Computed values

| Formula | Symmetry | System | Functional | Remark | Result | experiment |
|---|---|---|---|---|---|---|
| Ga4Ag4S6TeSe | P1, No. 1 | - | PET-MAD-S 1.6 (machine-learned potential) | - | softest optical mode frequency at q = 0 (negative if unstable) 24.63 cm-1 | - |
| FeAu | R-3m | - | rSCAN | - | net spin moment 1.53 μB per atom | - |
| PtNi3Ta8 | I4/m, No. 87 | - | GGA-PBEsol | - | DOS within ~0.4 eV of EF 0.874 states/eV per atom; total energy with respect to the P422-ordered phase 6.676 meV atom⁻¹ | - |
| InCuNi2 | P4/mmm, No. 123 | - | RPA@r2SCAN | - | E_form -0.09 eV atom⁻¹ | - |
| cubic perovskite TlMnCl3 | Pm-3m | - | EV93 | - | harmonic average of the effective mass of holes over crystal directions 1.313 m_0; max. atomic spin moment ms 4.401 μB | TlMnCl3 (phase not stated): ordered moment 4.7 μB (for Mn, 77 K) |
| Sb2CrO2S3 | I4/mmm, No. 139 | FM spin arrangement | r²SCAN | doubtful: it includes the strain energy of another functional's geometry | E_form -0.78 eV atom⁻¹ | - |
| InLiRb2H6 | Fm-3m, No. 225 | - | GGA-PBEsol | - | softest optical mode frequency at q = 0 (negative if unstable) 100.4 cm-1 | - |
| HZO | I41/a, No. 88 | - | revTPSS | doubtful: it includes the strain energy of another functional's geometry | relative energy E_rel (reference: I41/amd structure) -24.70 meV atom⁻¹ | - |
| In2Ag2Te3S | C2, No. 5 | - | GW (G0W0 from r2SCAN) | - | calculated band gap 0.95 eV | - |
| CoPt4CrP | P4/mmm, No. 123 | - | GGA-PBEsol | doubtful | net spin moment 0.30 μB per atom | - |
| C5H10N2O5 | C2/c, No. 15 | under an applied pressure of 1.5 GPa | vdW-DF2 | doubtful | effective mass of electrons 5.80 m_0 | - |
| MoLiPO | Pmma, No. 51 | (100) plane strained biaxially by -2.4% | PET-MAD-S 1.6 (machine-learned potential) | - | cell volume per atom 13.7 Å³ per atom | - |
| ZnPd2Ag | Fm-3m, No. 225 | initial space group: Fm-3m | DFT-LDA | - | DOS within ~0.2 eV of EF 0.195 states/eV per atom; Fermi-surface average of vF 9.174 10⁵ m/s; arithmetic mean of the Voigt and Reuss shear moduli 30.39 GPa; isotropic Young's modulus in the Voigt–Reuss–Hill (VRH) scheme 86.30 GPa; elastic stiffness c11 187.2 GPa; elastic stiffness c12 176.1 GPa | - |
| Li2RaSiSe4 | I-42m | - | sX-LDA | - | calculated Eg^dir 2.458 eV; harmonic average of the effective mass of holes over crystal directions 0.737 m_0 | - |
| SbNO | I212121, No. 24 | -1.5% uniaxial deformation along [001] | HLE17 | - | effective mass of electrons 0.70 m_0 | - |
| Al5N3PAs | R3m, No. 160 | - | GGA-PBEsol | - | DOS within ~0.2 eV of EF 0.174 states/eV per atom | - |
| L10 titanium aluminide | - | applied [110]–[001] shear of +4.5% | v2-sregTM | - | calculated band gap 0.00 eV | unstrained TiAl (phase not stated): band gap 0 eV (metallic, no gap) |
| MnCdNi2 | I4/mmm | - | GGA-PBEsol | - | E_form 0.06 eV atom⁻¹ | - |
| Cu4In4Se7S | Imm2 | - | GGA-PBEsol | - | cell volume per atom 23.7 Å³ per atom | - |
| NbBi2KO6 | R3, No. 146 | - | r²SCAN | - | calculated band gap 3.44 eV | - |
| Fe2LaGe | P63/mmc, No. 194 | - | PET-OMat-S (machine-learned potential) | - | cell volume per atom 19.3 Å³ per atom | - |
| In5La4Te13 | Pbam, No. 55 | - | GGA-PBEsol | - | E_form -0.85 eV atom⁻¹ | - |
| Sn4Pt | Ccce, No. 68 | - | r²SCAN | - | crystallographic density Dx 9.305 g/cm3; nearest-neighbor distance averaged over all atoms 2.801 Å; shortest Pt–neighbor distance in the first coordination shell 2.801 Å; distance from platinum to the furthest atom in its first coordination sphere 2.814 Å | - |
| PtMoNb2 | P4/mmm, No. 123 | - | GAM | - | DOS within ~0.2 eV of EF 0.941 states/eV per atom; Fermi-surface average of vF 3.699 10⁵ m/s | - |